[r²SCAN shifted to the HSE06 gap] Cu10Mn2Sb4S13 (space group I-42m): ordinary-ray index of refraction at a wavelength of 589 nm = 3.65, RI at 589 nm (along c) = 3.75
[r²SCAN+rVV10 shifted to the HSE06 gap] La4S4Te3 (space group C2/m, No. 12): n_b(589 nm) = 2.68, 589 nm refractive index for polarization 50° off the c-axis = 2.77, real part of the refractive index at 589 nm with the electric field 40° off the a axis = 3.35
[r²SCAN shifted to the HSE06 gap] SrIr2O6 (strontium iridium oxide) (space group P-31m, No. 162): ordinary-ray index of refraction at a wavelength of 589 nm = 2.90, RI at 589 nm (along c) = 1.85
[r²SCAN+U+rVV10 shifted to the HSE06 gap] CoAuF6 (cobalt gold fluoride) (space group P-1, No. 2): n (λ = 589 nm, E at 18° to b) = 1.67, 589 nm refractive index for polarization 13° off the c-axis = 1.84, real part of the refractive index at 589 nm with the electric field 49° off the a axis = 2.01
[r²SCAN+rVV10 shifted to the HSE06 gap] Cs3CeHo2Te6 (cesium cerium holmium telluride) (space group C2/m, No. 12): index of refraction at 589 nm for light polarized perpendicular to the ab-plane = 2.40, real part of the refractive index at 589 nm with the electric field 38° off the a axis = 2.54, n (λ = 589 nm, E at 38° to b) = 2.54
[r²SCAN shifted to the HSE06 gap] CuHgPuO5 (copper mercury plutonium oxide) (space group C2/c, No. 15): principal refractive index at 589 nm (axis nearly normal to the ab plane) = 2.41, n_b(589 nm) = 2.60, real part of the refractive index at 589 nm with the electric field 8° off the a axis = 2.79
[r²SCAN shifted to the HSE06 gap] BaCuP (barium copper phosphide) (space group P-6m2, No. 187): ordinary-ray index of refraction at a wavelength of 589 nm = 5.50, RI at 589 nm (along c) = 4.48
[r²SCAN+rVV10 shifted to the HSE06 gap] C5H5O3N (space group P-1, No. 2): real part of the refractive index at 589 nm with the electric field 50° off the a axis = 1.48, n (λ = 589 nm, E at 31° to b) = 1.81, 589 nm refractive index for polarization 53° off the c-axis = 1.90
[r²SCAN+rVV10 shifted to the HSE06 gap] C14H26AuF6N10Ni2O4P (space group P-1, No. 2): n (λ = 589 nm, E at 50° to b) = 1.54, real part of the refractive index at 589 nm with the electric field 40° off the a axis = 1.64, 589 nm refractive index for polarization 36° off the c-axis = 1.65
[r²SCAN+U shifted to the HSE06 gap] FeMgO12P3Ti (space group R3c, No. 161): ordinary-ray index of refraction at a wavelength of 589 nm = 1.83, RI at 589 nm (along c) = 1.82
[r²SCAN shifted to the HSE06 gap] FrBe4As3 (francium beryllium arsenide) (space group P4/mmm, No. 123): ordinary-ray index of refraction at a wavelength of 589 nm = 3.05, RI at 589 nm (along c) = 3.02
[r²SCAN+U shifted to the HSE06 gap] Cs2Co2PaO6 (space group P21/m): real part of the refractive index at 589 nm with the electric field 33° off the a axis = 1.87, n_b(589 nm) = 2.09, 589 nm refractive index for polarization 45° off the c-axis = 2.12